DFT results

| Formula | Functional | Remark | Result |
|---|---|---|---|
| LaCu2 deposited on β-Ga2O3 (100) | r²SCAN with HSE06 band edges | this method failed its lab check | n-type barrier height 0.11 eV; p-type barrier height 4.08 eV |
| PbS (100) grown on BaZrN2 (001) | r²SCAN+rVV10 | - | interface separation energy 1.04 J m-2; d_min (film–substrate) 2.90 Å; potential step due to the interface dipole 2.61 eV |